DFT results

1. near-interfacial H_i defect in an a-Al2O3/a-InGa3Zn2O8 stack, host a-Al2O3, depth from interface 2: 5.7 Å, bonded neighbors: 1 O at q = +1, 2 Al at q = -1: hybrid DFT (HSE06) (remark: one site in one model; one charge is only metastable; its depth differs with its charge; this method missed its lab check) transition level above valence band of amorphous InGa3Zn2O8 (+1/-1) 3.89 eV, transition level below conduction band of amorphous InGa3Zn2O8 (+1/-1) -1.03 eV, transition level above valence band of amorphous Al2O3 (+1/-1) 3.62 eV, transition level below conduction band of amorphous Al2O3 (+1/-1) 1.82 eV